According to r2SCAN+rVV10, a WS2 multilayer of 6 layers in the AbA BcB CaC BcB CaC BcB stacking order (sites lettered from the bottom, anions in capitals) (remark: not checked against measurements) has an atom-averaged electrostatic potential of layer 5 minus that of layer 4 (counting from the bottom) of -54.9 mV, a Δn_e transferred upwards from layer 4 to layer 5 of 1.74 ×10¹² cm⁻², an atom-averaged electrostatic potential of layer 6 minus that of layer 5 (counting from the bottom) of 46.1 mV and a Δn_e transferred upwards from layer 5 to layer 6 of -1.66 ×10¹² cm⁻².